Computed values

Calculations on the etch step H(g) → H (on the site's neighbour Si), with the surface's Si-Si parted (the first reaction of H• near the Si-Si chain bond of (*Si)(*SiH)2SiH) on H-terminated Si(110) (one H per surface Si atom) (computational cell spanning 1.25 nm² in the surface plane) with HSE06-D3(BJ)//r2SCAN+rVV10 (remark: its k-points omit Γ, so the gap may be too wide) yield a computed pre-reaction bandgap of the thin slab with surface states of 2.51 eV, a highest occupied orbital energy of the initial slab on the absolute vacuum scale of -5.54 eV, a lowest unoccupied level of the slab relative to the vacuum level before reaction of -3.03 eV and a computed gap between the highest occupied and lowest unoccupied levels of the thin slab with adsorbed products, including surface states of 1.48 eV.
Calculations on the etch step (*Ge)2(*SiH)Ge• + Cl2(g) → (*Ge)2(*SiH)GeCl + Cl(g) (the dangling bond taking Cl from Cl2) on H/Si0.5Ge0.5(100)-(2×1) at a coverage of one H on each dimer atom (computational cell spanning 1.22 nm² in the surface plane) with HSE06-D3(BJ)//r2SCAN+rVV10 (remark: its k-points omit Γ, so the gap may be too wide; one random arrangement of the alloy) yield a computed pre-reaction bandgap of the thin slab with surface states of 1.24 eV, a highest occupied orbital energy of the initial slab on the absolute vacuum scale of -5.15 eV and a lowest unoccupied level of the slab relative to the vacuum level before reaction of -3.92 eV.
With HSE06-D3(BJ)//r2SCAN+rVV10, we obtain for the etch step H(g) → H (on the site's own Si), with the surface's N-Si parted (the first reaction of H• near the Si-N back bond (to *NH) of (*N)2(*NH)SiF) on β-Si3N4(0001) with 6.0 F and 6.0 NH per nm² (1.50 nm² cell) (remark: one edge is a state of the slab's back) a computed pre-reaction bandgap of the thin slab with surface states of 5.01 eV, a highest occupied orbital energy of the initial slab on the absolute vacuum scale of -6.91 eV, a lowest unoccupied level of the slab relative to the vacuum level before reaction of -1.90 eV and a computed gap between the highest occupied and lowest unoccupied levels of the thin slab with adsorbed products, including surface states of 1.91 eV.
With HSE06-D3(BJ)//r2SCAN+rVV10, we obtain for the etch step (*Ge)GeH3 → *GeH + GeH2(g) (GeH2 leaving) on Ge(111), with one H on each top Ge atom (1.25 nm² cell) (remark: its k-points omit Γ, so the gap may be too wide; the saddle covers only part of the step) a computed thin-slab energy gap at the reaction saddle point, taking surface states into account of 1.83 eV.
Calculations on the reaction PH2* + H* → PH* + H2(g) (elimination from an adsorbed fragment; the group's H leaves with the other site's H, and its P atom bonds to that site) at two bonded surface atoms (Ga-PH2 and P-H) on otherwise uncovered GaP(110) (calculated in a cell of 1.25 square nanometers) with HSE06-D3(BJ)//r2SCAN+rVV10 (remark: its k-points omit Γ, so the gap may be too wide; the surface rearranged as it relaxed) yield a computed pre-reaction bandgap of the thin slab with surface states included of 2.38 eV, a top of the slab's occupied states referenced to vacuum before the step of -6.04 eV and a slab LUMO energy relative to vacuum before the reaction step of -3.66 eV.
Calculations on the reaction O-H* + O-Ga(NMe2)2* → (O)2Ga(NMe2)* + HNMe2 (later ligand exchange; following O-H* + Ga(NMe2)3 → O-Ga(NMe2)2* + HNMe2; the grafted Ga is bonded to one O and one OH of the surface) on OH-covered a-SiO2 with 4.1 OH sites per nm² (calculated in a cell of 1.45 square nanometers) with r2SCAN+rVV10 (remark: one patch of a glass that a learned potential made; the starting surface has a lower form) yield a computed pre-reaction bandgap of the thin slab with surface states included of 3.21 eV, a computed E_LUMO − E_HOMO of the thin slab in the TS configuration (surface states counted) of 4.55 eV and a computed final-state band gap Eg of the thin slab (with surface states, without any gas-phase product) of 3.95 eV.
Calculations on the etch step (*NH)(*O)Si(OH)2 + H2O(g) + H2O(g) → (*O)Si(OH)3 + *NH2 + H2O(g) (H2O breaking the Si-N back bond, with a second H2O as the proton's relay; once the site has reacted with 1 H2O) on a-Si2N2O (1.7 NH2 nm⁻², 3.4 OH nm⁻², 3.4 NH nm⁻²) (four-coordinate Si site, Si-O = 1.62/1.63/1.66 Å and Si-N = 1.71 Å in the initial state, 1.71 Å bond dissociates, 1.18 nm² periodic cell) with HSE06-D3(BJ)//r2SCAN+rVV10 (remark: one patch of a glass that a learned potential made; one site of one small amorphous model; the surface is metastable, as it has a lower form) yield a computed pre-reaction bandgap of the thin slab with surface states of 5.05 eV, a highest occupied orbital energy of the initial slab on the absolute vacuum scale of -5.99 eV and a lowest unoccupied level of the slab relative to the vacuum level before reaction of -0.94 eV.
With HSE06-D3(BJ)//r2SCAN+rVV10, we obtain for the etch step *Al + *OH + HF(g) + NH3(g) → *Al-F + H2O(g) + NH3(g) (HF turning OH into H2O, with NH3 as the proton's relay) on hydroxylated α-Al2O3(1-102) (4.1 nm⁻² terminal OH, 4.1 nm⁻² bridging OH) (computational cell spanning 1.22 nm² in the surface plane) a computed pre-reaction bandgap of the thin slab with surface states of 6.15 eV, a highest occupied orbital energy of the initial slab on the absolute vacuum scale of -7.38 eV, a lowest unoccupied level of the slab relative to the vacuum level before reaction of -1.23 eV, a computed electronic gap of the thin product slab (surface states included, no gas-phase products present) of 6.04 eV, a vacuum-referenced energy of the slab's highest occupied state after reaction and desorption of any volatile product of -7.63 eV and a vacuum-referenced energy of the slab's lowest unoccupied state after reaction and desorption of any volatile product of -1.59 eV.